First-principles data

Formula, Case, Theory, Remark, Fermi level above the amorphous In2O3 VBM at which charge states +1 and 0 have equal formation energy [eV]
oxygen vacancy with incorporated sulfur near the interface between amorphous HfO2 and the amorphous In2O3 beneath it, "a-HfO2 side of interface 1, d = 2.0 Å", DFT (r2SCAN), one site in one model; a metastable level in HSE06; the same calculation in HSE06 missed its lab check, 1.09